isolated W adatom on a pseudomorphic Zn monolayer on Cu(111) by r2SCAN+rVV10 (remark: the adatom is metastable, as it's lower once it enters or rearranges the surface; functionals disagree on its spin; the added element's arrangement is assumed) => distance to the nearest Zn atom (at its lowest site) 2.36 Å, height above the clean surface's outermost atom (at its lowest site) 1.72 Å, Bader charge (at its lowest site) 0.06 e, magnitude of its Hirshfeld spin moment (at its lowest site) 1.83 μB